{"compound": "filled skutterudite LaFe4P12", "system": "r2SCAN structure", "method": "HSE06 + Boltzmann transport with a constant mean free path", "remark": "the same calculation in r2SCAN missed its lab check", "ordinary RH at 295 K (low-field limit, negative if electron-like) [×10⁻¹⁰ m³/C]": 2.24}
{"compound": "hexagonal InTaS2", "space_group": "P-6m2", "method": "PBEsol + Boltzmann transport with electron-phonon scattering", "remark": "the same calculation in r2SCAN missed its lab check on Hall coefficients for a constant mean free path; so anisotropic that a polycrystal's value can lie far from the mean", "ordinary RH (B ∥ a, B → 0, 295 K) [×10⁻¹⁰ m³/C]": 6.86, "295 K low-field ordinary Hall coefficient (B along c, electrons negative, holes positive) [×10⁻¹⁰ m³/C]": 3.11, "ordinary ⟨RH⟩ (295 K, B → 0, orientation average) [×10⁻¹⁰ m³/C]": 5.61, "phonon-limited Hall mobility at 295 K from direction-averaged transport coefficients [cm²/(V s)]": 15}
{"compound": "TiRuP", "space_group": "P-62m", "system": "r2SCAN structure", "method": "r2SCAN + Boltzmann transport with a constant mean free path", "remark": "this method missed its lab check; a component's sign depends on the scattering that is assumed; so anisotropic that a polycrystal's value can lie far from the mean", "ordinary RH (B ∥ a, B → 0, 295 K) [×10⁻¹⁰ m³/C]": 0.149, "295 K low-field ordinary Hall coefficient (B along c, electrons negative, holes positive) [×10⁻¹⁰ m³/C]": 11.6, "ordinary ⟨RH⟩ (295 K, B → 0, orientation average) [×10⁻¹⁰ m³/C]": 3.96}
{"compound": "NaSn5", "space_group": "P-421m", "system": "r2SCAN structure", "method": "PBEsol + Boltzmann transport with a constant relaxation time", "remark": "the same calculation in r2SCAN missed its lab check on Hall coefficients for a constant mean free path; so anisotropic that a polycrystal's value can lie far from the mean", "ordinary RH (B ∥ a, B → 0, 295 K) [×10⁻¹⁰ m³/C]": -5.01, "295 K low-field ordinary Hall coefficient (B along c, electrons negative, holes positive) [×10⁻¹⁰ m³/C]": 0.542, "ordinary ⟨RH⟩ (295 K, B → 0, orientation average) [×10⁻¹⁰ m³/C]": -3.16}